DFT results

Compound	Symmetry	Case	Method	Work function [eV]
TiV$_2$Ir	Ama2, orthorhombic	(110) surface, 9.8 Å film	r²SCAN+SOC	4.1
CoPt$_3$	-	(111)-oriented slab, about 11 Å thick, with Fe for the outermost Co	PBEsol	5.5